| formula | case | functional | remark | enthalpy of mixing from the two-dimensional end members ZrCl₂ and ZrF₂ of the same structure type [meV/atom] |
|---|---|---|---|---|
| Zr₃Cl₄F₂ | 2D sheet | DFT-LDA | doubtful: it includes the strain energy of another functional's geometry | 3.324 |